First-principles data

Task: estimate the GGA-PBEsol result for TiVInC [P6̄m2].
Answer: ΔHf -0.59 eV/atom

Q: What does SOGGA give for ordered W₀.₅Mo₀.₅Te₁.₂₅Se₀.₇₅ [Pm] (remark: doubtful: it includes the strain energy of another functional's geometry)?
A: The ΔHf is -0.34 eV/atom.

Q: What does optB88-vdW give for Rb2SrCdCl6 [Fm-3m]?
A: The ΔHf is -2.12 eV/atom.

Task: estimate the r²SCAN+D3(BJ) result for Hf₂PtSe₃Te₃ [Cm].
Answer: ΔHf -0.95 eV/atom

Q: What does GGA-PBEsol give for lithium strontium orthosilicate (Li₂SrSiO₄) [I4̄2m]?
A: The ΔHf is -2.74 eV/atom.

Q: What does r²SCAN give for FeTaTe₃ [P2₁/m] (remark: doubtful: it includes the strain energy of another functional's geometry)?
A: The ΔHf is -0.30 eV/atom.

Task: estimate the HSE result for La₂Au₄Zn₂GaSn [C222].
Answer: ΔHf -0.64 eV/atom

Q: What does r²SCAN+rVV10 give for ZnWF6 [P312] (remark: doubtful: a missing or small moment may come from starting with too little spin, or none)?
A: The ΔHf is -2.45 eV/atom.

Q: What does DFT-LDA give for K₂GeCl₆ [I4/m] (remark: doubtful: it includes the strain energy of another functional's geometry)?
A: The ΔHf is -1.56 eV/atom.

Q: What does SevenNet-l3i5 (machine-learned potential) give for In3Al4SbAs6 [Cm]?
A: The ΔHf is -0.34 eV/atom.

Q: What does LAK give for Ca₃Ag₂Ga [Cmmm] (remark: doubtful: it includes the strain energy of another functional's geometry)?
A: The ΔHf is -0.29 eV/atom.

Task: estimate the PET-OMat-S (machine-learned potential) result for La2Ru4ZnSi3 [P-4m2].
Answer: ΔHf -0.63 eV/atom

Q: What does r²SCAN give for ordered Ba₀.₅Ca₀.₅MoN [P4̄m2]?
A: The ΔHf is -0.33 eV/atom.

Task: estimate the GGA-PBEsol result for ordered Mg₀.₅Hg₀.₅SnAsP [C2].
Answer: ΔHf -0.14 eV/atom

Task: estimate the AM05 result for Mg₃InGe₈ [R3̄m].
Answer: ΔHf 0.01 eV/atom

Q: What does OFR2 give for Zr₂CuAs₄ [P4̄m2] (remark: doubtful: it includes the strain energy of another functional's geometry)?
A: The ΔHf is -0.77 eV/atom.

Task: estimate the DFT-LDA result for Co4Rh [I4/m] (remark: doubtful: it includes the strain energy of another functional's geometry).
Answer: ΔHf 0.12 eV/atom

Q: What does r²SCAN give for MgLa₂InN [P4/mmm]?
A: The ΔHf is -0.87 eV/atom.

Q: What does HSE give for Au2In3Sn [R3m] (remark: doubtful: it includes the strain energy of another functional's geometry)?
A: The ΔHf is -0.23 eV/atom.

Task: estimate the r²SCAN result for CaRhAl4Si2 [P4/mmm].
Answer: ΔHf -0.57 eV/atom

Q: What does rVV10 give for Ti₂SiN [R3̄m]?
A: The ΔHf is -1.07 eV/atom.

Task: estimate the HSE result for ScNb₂Pt₆Ni₃ [C2/m].
Answer: ΔHf -0.72 eV/atom

Q: What does RPA@r²SCAN give for Ti2AlC MAX phase [P63/mmc]?
A: The ΔHf is -0.74 eV/atom.

Q: What does GGA-PBEsol give for ordered ZnSiPSb₀.₅As₀.₅ [C2]?
A: The ΔHf is -0.15 eV/atom.